With r²SCAN+rVV10, we obtain for the reaction AlMe2(OiPr) → AlC4H10O* + CH3* (AlMe2(OiPr) = isopropoxodimethylaluminium) at a full inhibitor layer of butanethiol (bound by BuSH → C4H9* + S* + ½ H2; 2.7 per nm²), less one molecule per cell, on clean W(110) surface (1.48 nm² of surface per supercell) an Al–C distance between the reacting atoms in the transition state of 2.39 Å, an Al–W distance between the reacting atoms in the transition state of 2.71 Å and a C–W distance between the reacting atoms in the transition state of 3.79 Å. Calculations on the reaction AlMe3 → AlMe2* + Me* (AlMe3 = trimethylaluminium) at a full inhibitor layer of butanethiol (bound by BuSH → C4H9S* + ½ H2; 5.7 per nm²) on clean Ru(0001) surface (1.57 nm² of surface per supercell) with r²SCAN+rVV10 (remark: the inhibitors move aside, over an unknown barrier) yield an Al–C distance between the reacting atoms in the transition state of 2.53 Å, an Al–Ru distance between the reacting atoms in the transition state of 2.49 Å and a C–Ru distance between the reacting atoms in the transition state of 2.17 Å.